Within r2SCAN, a Zn atom (bonded to 4 O; 3.32 Å from the defect) at an O vacancy (charge 0; the missing O was bonded to 3 In and 1 Zn; nearest metals Zn at 1.8 Å, In at 2.1 Å, In at 2.6 Å, In at 2.7 Å and Ga at 3.1 Å) in amorphous In-Ga-Zn-O (In:Ga:Zn = 4:2:3) (remark: such values missed their lab check; a learned potential made the glass) is found to have a ⁶⁷Zn quadrupole coupling constant (C_Q) of -15.1 MHz and an EFG asymmetry parameter η of 0.57.
MoO2Cl2 adsorbed on a full inhibitor layer of trichloro(propyl)silane (bound by Si(nPr)Cl3 → SiC3H7* + 3 Cl*; 2.0 per nm²), less one molecule per cell, on bare Mo(110) (1.54 nm² cell) was studied in transition-state theory on r²SCAN+rVV10 (remark: not checked against measurements; the inhibitors move aside, over an unknown barrier; the reference layer relaxed to a lower form; with estimated vibrations), where its Arrhenius activation energy of molecular desorption at 400 °C equals 4.13 eV, its log10 of the prefactor of molecular desorption in s⁻¹ at 400 °C equals 18.2, its base-10 logarithm of the rate constant for desorption of the intact molecule in s⁻¹ at 250 °C equals -21.7, its base-10 logarithm of the rate constant for desorption of the intact molecule in s⁻¹ at 400 °C equals -12.8 and its base-10 logarithm of the rate constant for desorption of the intact molecule in s⁻¹ at 550 °C equals -7.2.
Within PBEsol ΔSCF on r²SCAN+rVV10 geometries, a C atom (in C2H6Al; bonded to 3 H and Al) of reacted AlMe3 (split into C2H6Al (on Al and O) and CH3 (on Al)) on bare, unpassivated amorphous Al2O3 (adsorbate coverage of 0.90 per nm²) (remark: its lab check passed, but had no case like this; one small patch, and a learned potential made the glass; other products may be lower) is found to have an E_B(C 1s) (adsorbate-free surface E_vac = 0, calibrated to one experimental line) of 289.83 eV.
gaseous AsCl2(NHtBu)⁻ (doublet, anion of: (tert-butylamino)dichloroarsine) was studied in ωB97X-D3(BJ), where its shortest center-to-ligand As-Cl distance equals 2.428 angstrom, its maximum centre-to-ligand As–Cl distance equals 2.590 angstrom, its arsenic–nitrogen distance equals 1.836 angstrom, its ∠Cl–As–Cl equals 178 deg, its minimum Cl-As-N angle equals 85 deg and its θ_max(Cl–As–N) equals 94 deg.
Co/CoSi2(111) (adatom, Si-terminated surface, preadsorbed Cl at 8.1 nm⁻²) (slab area 1.12 × 10⁻¹⁴ cm² per cell) was studied in rev-vdW-DF2 (remark: the surface itself rearranges), where its shortest interfacial Co–Si bond, adsorbate Co to surface Si equals 2.31 angstrom and its shortest Co-Co bond length at the adsorbate/surface interface equals 2.75 angstrom.
CH2CHCH* → CHCHCH* + H* on Al/Rh-terminated RhAl(110) was studied in r²SCAN+rVV10//rev-vdW-DF2 (remark: the same calculation in rev-vdW-DF2 missed its lab check), where its barrier height from the adsorbed reactant to the transition state equals 0.57 eV.
Within r2SCAN, Ru_i in monoclinic hafnium oxide [P2_1/c] (total magnetization (μB): 0 for q = 0, 1 for q = -1, metastable minimum for q = 0) (remark: a lower electronic state was found; one charge is never the lowest (negative U); from an extrapolated curve; such values missed their lab check) is found to have a Franck–Condon shift d_FC in charge state -1, from the geometry of charge state 0 of 1.45 eV and a mean number of phonons emitted (Huang–Rhys factor) on relaxing in charge state -1 from the charge 0 geometry of 53.
Within transition-state theory on r²SCAN-D4//PBE0-D3(BJ), the gas-phase reaction Ge(Me-amd)2 + H2O → Ge(OH)(Me-amd) + HMe-amd (Me-amd: N,N'-dimethylacetamidinato) (remark: not checked against measurements; the barrier from the reactants' complex may be much higher) is found to have a common logarithm of the pseudo-unimolecular rate constant in s⁻¹ at 200 °C with the co-reactant at 100 Pa of -4.0, a common logarithm of the pseudo-unimolecular rate constant in s⁻¹ at 300 °C with the co-reactant at 100 Pa of -3.0 and a common logarithm of the pseudo-unimolecular rate constant in s⁻¹ at 400 °C with the co-reactant at 100 Pa of -2.2.
Within harmonic transition-state theory on r²SCAN+rVV10//rev-vdW-DF2, the decomposition of SiH2Br* into SiH2* and Br* over the Mo/Si-terminated (110) facet of MoSi2 in its tetragonal phase (remark: the same calculation in rev-vdW-DF2 missed its lab check on barriers) is found to have a log10 of the forward rate coefficient in s⁻¹ at 200 °C of 11.2, a log10 of the forward rate coefficient in s⁻¹ at 300 °C of 11.5, a log10 of the forward rate coefficient in s⁻¹ at 400 °C of 11.7 and a log10 of the backward rate constant in site⁻¹ s⁻¹ at 300 °C and unit coverages of 6.0.
Within r²SCAN+rVV10, SiMe2(NMe2)2 adsorbed on bare α-quartz SiO2(0001), closed by siloxane bridges (undissociated, 0.70 molecules/nm²) is found to have an energy cost of deforming the surface to its adsorbed geometry of 0.01 eV, a ΔE_def of the adsorbate of 0.07 eV, an interaction energy between the deformed adsorbate and the deformed surface of -0.58 eV and a dispersion component of the adsorption energy from the nonlocal correlation functional of -0.41 eV.
A C atom (bonded to 3 H and O) of gaseous methanol (MeOH) (isolated, in vacuum) was studied in r²SCAN on r²SCAN+rVV10 geometries, where its Bader effective charge of carbon in the ground state equals 0.50 e and its C Bader charge (core-hole state, incl. hole charge) equals -0.57 e.
Within scalar-relativistic CCSD(T), a pair of neutral Na and Lu atoms in vacuum (lowest-energy spin-unrestricted solution found) (remark: unlike r2SCAN's) is found to have a net unpaired electron count at an internuclear distance of 2.8 Å of 0.00 and a net unpaired electron count at an internuclear distance of 3 Å of 0.00.
Within ωB97X-D3(BJ), gaseous BCl2(AsH3) (name: (arsine)dichloroboron) is found to have a ZPE correction of 0.836 eV, a lowest harmonic vibrational frequency of 134 cm-1 and a highest ν_harm of 2378 cm-1.
Within r2SCAN, an O atom (bonded to 3 In; 3.03 Å from the defect) at an O vacancy holding one H (charge +1; as H on metal; the missing O was bonded to 3 In and 1 Ga; nearest metals In at 2.0 Å, Ga at 2.0 Å, In at 2.7 Å, In at 3.3 Å and Ga at 3.6 Å) in amorphous In-Ga-Zn-O (In:Ga:Zn = 2:1:1) (remark: such values missed their lab check; a learned potential made the glass) is found to have a C_Q(¹⁷O) of 5.27 MHz and an EFG asymmetry parameter η of 0.72.
Within r²SCAN+rVV10, the ligand transfer F* + Al(C2H5)3 → C2H5* + AlF(C2H5)2, which hands C2H5 to a top Zn atom (originally bonded to 4 F and 1 O) on fluorinated wurtzite ZnO (10-10) surface with an F coverage of 11.9 nm⁻² (periodic surface cell, 1.34 nm² in area) (remark: the surface is metastable, as it has a lower form) is found to have a Bader charge of the reacting F atom at the transition state of -0.88 e, a Bader charge of the reacting Al atom at the transition state of 2.38 e and a Bader charge of the reacting C atom at the transition state of -0.35 e.
Within HSE06 (partly with r²SCAN force constants) + T-matrix and Boltzmann transport, Sb_Al in zinc blende aluminum arsenide (charge-neutral) (remark: the same calculation in r2SCAN missed its lab check; from a small supercell, whose images affect the defect strongly; the force constants are rough) is found to have a phononic thermal conductivity at 300 K with 1 × 10¹⁷ defects per cubic centimeter of 98.8 W/(m·K), a phonon thermal conductivity at 300 K and a defect density of 1 × 10¹⁸ cm⁻³ of 90.6 W/(m·K), a phonon thermal conductivity at 300 K and a defect density of 1 × 10¹⁹ cm⁻³ of 60.8 W/(m·K), a κ_L at 300 K with 1 × 10²⁰ defects/cm³ of 22.4 W/(m·K) and a κ_ph (T = 300 K, n_def = 1 × 10²¹ cm⁻³) of 6.06 W/(m·K).
Within r2SCAN, As on C's site next to interstitial H in C [Fd-3m] (in its lowest form at each charge) (remark: the pair may not be bound) is found to have a (+/0) CTL above the VBM of 2.07 eV, a pressure coefficient of the (+1/0) transition level relative to the valence band maximum of -11 meV/GPa and a d[E_C − ε(+1/0)]/dP of 17 meV/GPa.
The reaction Ru(EtCp)2 → C14H17Ru* + H* (by C-H scission, on the surface's metal atoms; Ru(EtCp)2 = bis(ethylcyclopentadienyl)ruthenium) at a full inhibitor layer of butylamine (bound by BuNH2 → C4H10N* + ½ H2; 5.6 per nm²) on pristine TiN(100) (cell footprint 1.78 nm², gas pressure set to 10 Pa) was studied in transition-state theory on rev-vdW-DF2//r²SCAN+rVV10 (remark: not checked against measurements; a higher saddle may lie on the way; from a constrained structure, not a true saddle; other bonds change too; with estimated vibrations), where its log10 k_r (reverse reaction, k_r in s⁻¹) at 250 °C equals 9.6 and its log10 of the reactive sticking coefficient at 250 °C equals -28.5.
Sr on Ti's site in rhombohedral BaTiO3 [R3m] (in the growth that favours it most, with chemical potentials relative to the elements of -5.06 eV for Sr and -8.9 eV for Ti) was studied in r²SCAN with HSE06 band edges (remark: not checked against measurements), where its defect formation energy ΔH_D,q (q = -2, E_F = E_V) equals 5.16 eV and its ΔH_f (E_F = E_VBM + E_g/2) equals 1.20 eV.
An O atom (bonded to 2 In and 1 Ga at 1.81 to 2.10 Å) in low-density a-InGaZnO4 (ρ = 4.75 g/cm³) (quenched sample no. 6, free of defects) was studied in HSE06 on r²SCAN geometries (remark: such values missed their lab check; a learned potential made the glass), where its C_Q(¹⁷O) equals 4.62 MHz.
Within r²SCAN+rVV10, wurtzite-structure GaN containing 25 at.% calcium and 25 at.% silicon relative to total cations (relaxed lattice parameters and positions (zero stress), one Ga24Ca12Si12N48 SQS, no configurational averaging) is found to have a Bader charge of Ga (average) of 1.64 e, a Bader charge of Ca (average) of 1.45 e, a Bader charge of Si (average) of 3.11 e and a Bader charge of N (average) of -1.96 e.
The reaction B-C + NH3 → B-NH2 + H-C of one molecule with one B-C bond in amorphous SiBCN with 8 at.% H (Si28B24N54C8H10 model) (at one 1.55 Å bond picked as typical, with the attacked B bonded to 2 N and 1 C, and the leaving C to 2 B and 2 Si at angles of 99°, 111° and 118° to the bond, with the molecule beside it, before it reacts) was studied in r²SCAN+rVV10 (remark: the glass is a bond-switching model; other bonds change too), where its Bader atomic charge Q of the attacked boron centre equals 2.18 e, its Bader charge on the leaving C atom equals -2.74 e, its atoms-in-molecules (AIM) net charge of the molecule's nitrogen equals -1.42 e and its atoms-in-molecules (AIM) net charge of the transferred hydrogen equals 0.48 e.
Within PBEsol, YRhGa [Pnma] (r2SCAN-relaxed structure, b < a < c) is found to have a resistivity–mean free path product for transport along a, constant-λ approximation of 15.0 ×10⁻¹⁶ Ω m², a ρ₀λ product along b (constant mean free path approximation) of 9.57 ×10⁻¹⁶ Ω m², a (ρ₀λ)_c, constant mean free path of 46.8 ×10⁻¹⁶ Ω m² and a constant-mean-free-path ρλ (harmonic mean over the three principal axes) of 15.6 ×10⁻¹⁶ Ω m².
Within ωB97M-V/C-PCM//B3LYP-D4, the aqueous cleavage of the Si-N bond of Si(NH2)2-NH in the ring Si(NH2)2NH(SiH2NH) (a cluster model of silicon nitride) by HF with H3O⁺ (3 additional explicit water molecules, 1 M preassociated etchant, associative pathway) (remark: this method missed its lab check; in ωB97M-V/SMD it lies below a neighboring minimum, so is no barrier from that side) is found to have a G(TS2) − G(separated reactants) for H transfer at 25 °C of -71.9 kJ/mol.